Task: estimate the r2SCAN result for the (001) facet of tetragonal ScNdSi in I4/mmm, no. 139.
Answer: E_surf 0.77 J m⁻²

Task: estimate the r2SCAN result for the (10-14) facet of rhombohedral IrBiBa2O6 in R-3, no. 148.
Answer: E_surf 0.67 J m⁻²

Task: estimate the r2SCAN result for the (100) facet of orthorhombic Bi2PbS4 in Pnma, no. 62.
Answer: E_surf 0.22 J m⁻²

Task: estimate the r2SCAN+rVV10 result for the (010) surface of Hg2ZnSe3 in Cc.
Answer: E_surf 0.37 J m⁻²

Q: What does r2SCAN give for the (20-21) facet of hexagonal Ga3RuZr2 in P6_3/mmc, no. 194?
A: The E_surf is 1.66 J m⁻².

Q: What does r2SCAN give for the (100) facet of monoclinic As2S5 in P2_1/c, no. 14?
A: The E_surf is 0.03 J m⁻².

Q: What does r2SCAN+rVV10 give for the (101) facet of tetragonal In2S3 in I4_1md, no. 109 (remark: may be polar)?
A: The E_surf is 0.61 J m⁻².

Task: estimate the r2SCAN+rVV10 result for the (01-18) facet of rhombohedral Zr2GeTe in R3m, no. 160.
Answer: E_surf 1.28 J m⁻²